Formula & Symmetry & Case & Method & Remark & Largest single-site spin moment (m$_{max}$) [μ_B] \\
\hline
monoclinic O$_7$V$_2$Y$_2$(110) surface & C2/m, monoclinic & 5.3 Å thin film & PBEsol & - & 0.733 \\
α-quartz O$_2$Si & - & substitutional Re on the Si site, substitution level 1/9 & TPSS & doubtful: differences from other cells or methods may come from unequal k-meshes, smearings or other settings & 0.773 \\
Sr2MnAsO6 & I4/m & - & r2SCAN & - & 3.414 \\
monoclinic Cl$_4$FeK(001) surface & P2$_1$/c, monoclinic & 4.9 Å thin film & PBEsol & - & 3.685 \\
ScInMnSe3 & Cmcm & (110) surface, 3.7 Å film & HSE06 & not the ground state & 4.274 \\
triclinic CuF$_{12}$V$_2$ & P-1, triclinic & sheet, 1L & BEEF-vdW & - & 0.721 \\
orthorhombic Cr$_2$GaSe$_8$V$_2$(110) surface & Imm2, orthorhombic & 10.1 Å thin film & HSE06 & - & 3.099 \\
rhombohedral BaF$_6$Os & R-3m, rhombohedral & - & AK13 & - & 1.757 \\
F$_6$IrK & - & (11-20) film, thickness t ≈ 8 Å (ordered-cell indices) & PBEsol & - & 0.980 \\
Nb2WVS8 & Pmm2 & neutral Nb vacancy (site 2 of 2), 24-atom cell & r2SCAN & - & 0.615 \\
trigonal Br$_6$Cs$_2$MnSr(10-10) surface & P-3m1, trigonal & 13.3 Å thin film & PBEsol & - & 4.470 \\
trigonal FeO$_8$RbS$_2$ & P-3, trigonal & - & r2SCAN & not the ground state & 4.121 \\
rutile O$_2$Ti & P4$_2$/mnm, tetragonal & substitutional Sr on the Ti site, substitution level 1/16 & EV93 & - & 0.003 \\
monoclinic C$_2$CrFeNa$_6$O$_{14}$Si$_2$ & Pm, monoclinic & - & r2SCAN+rVV10 & not the ground state & 4.007 \\
CdHgTe2 & P3m1 & Tl substituting for Hg, 1 in 9 & HSE06 & - & 0.087 \\
TiCrN & P4/nmm & (100) surface, 4.4 Å film & HSE06 & doubtful: the run may have ended in a false, metastable or unconverged electronic or spin state & 2.853 \\